First-principles data

Compound; System; Theory; Remark; ⁷¹Ga quadrupolar coupling constant C_Q [MHz]
amorphous InGaZnO4 with a low mass density of 5.53 g cm⁻³; "Ga atom (bonded to 4 O; to 5 O without the defect; 2.34 Å from the defect) at an O vacancy (charge 0; the missing O was bonded to 1 In, 2 Ga and 1 Zn; nearest metals Zn at 1.5 Å, Ga at 1.7 Å, Ga at 2.3 Å, In at 2.4 Å and Ga at 3.7 Å)"; LAK on r²SCAN geometries; "such values missed their lab check; a learned potential made the glass"; 17.8